β-Ga2O3 (space group C2/m), Fe on Ga's site next to interstitial H, charge +1, spin 5/2, on the Ga site with 6 O at a mean 2.00 Å, about Cs symmetry, nucleus: Ga with 6 O at 1.93 to 2.08 Å, 3.06 Å from the atom with the most spin, mean of 2 alike; PBEsol on HSE06 geometries (remark: the isotropic part lacks core polarization); isotropic ⁶⁹Ga hyperfine coupling a 7.30 MHz; axial ⁶⁹Ga hyperfine coupling b (A∥ = a + 2b) 0.80 MHz
Ni_4 adsorbed on F-covered α-cristobalite SiO2(101) (4.9 F/nm²), no chemical reaction with the support; r2SCAN+rVV10 (remark: this method missed its lab check); energy of the heaped or upright form less the flat-lying form -0.73 eV